rev-vdW-DF2 run on reaction Ir(cyclo[CH2CHCHCHCHCH])(EtCp)* → Ir(EtCp)* + cyclo[CH2CHCHCHCHCH]* on Ir(111) finished: d(Ir–C) at the transition state for the bond being cleaved = 2.45 angstrom, magnitude of the imaginary frequency at the transition state in the rigid-slab approximation = 98 1/cm, net charge on the adsorbate at the saddle point (Bader partitioning) = 0.15 e, ΔZPE‡ (forward) = -0.03 eV